Calculated properties

With PBE, we obtain for magnesium oxide (space group Fm-3m) (+2.4% biaxial strain in the (001) plane, other dimensions held) an orientationally averaged effective hole mass (harmonic average) of 0.845 mₑ.
Calculations on SnSi4C5 (space group P3m1) (+1.5% uniaxial strain along [11-20]) with rSCAN yield an orientationally averaged effective hole mass (harmonic average) of 0.605 mₑ.
Calculations on Ce3ZrO8 (space group C2/c) (+3.6% biaxial strain in the (010) plane) with PBEsol (remark: doubtful) yield an orientationally averaged effective hole mass (harmonic average) of 4.247 mₑ.
With PBEsol, we obtain for SrGa2TiO6 (space group R32) (remark: doubtful) an orientationally averaged effective hole mass (harmonic average) of 1.910 mₑ.
With PBEsol, we obtain for Pb2SnTiO6 (space group P4/mmm) an orientationally averaged effective hole mass (harmonic average) of 0.469 mₑ.
Calculations on SnCO4 (space group C2/m) with PW91 (remark: doubtful) yield an orientationally averaged effective hole mass (harmonic average) of 2.268 mₑ.
With PBEsol, we obtain for Sn2GeSi3N8 (space group Pm) (+1% biaxial strain in the (001) plane, other dimensions held) (remark: doubtful) an orientationally averaged effective hole mass (harmonic average) of 1.455 mₑ.
With PBEsol, we obtain for Rh2O3(II)-type gallium oxide (+2.4% biaxial strain in the (001) plane, other dimensions held) an orientationally averaged effective hole mass (harmonic average) of 1.706 mₑ, a strain-induced change in total energy of 15.98 meV/atom and a direction-averaged in-plane stress σ_ip (positive for tension) of 11.08 GPa.